Calculations on a T-phase (P42/nmc) HfO2 (110) film with 6 layers of metal ions and vacuum on both sides (indexed on a 3.6 × 3.6 × 5.2 Å cell, with 2 NH3 taken up on each face per 26 Å² cell) with r2SCAN+rVV10 (remark: not checked against measurements; it may have no barrier to the lower form; only metastable) yield a polar displacement of the cations relative to the anions in the film's middle (in-plane magnitude) of 0.027 Å and a polar displacement of the cations relative to the anions in the film's middle (out-of-plane magnitude) of 0.000 Å.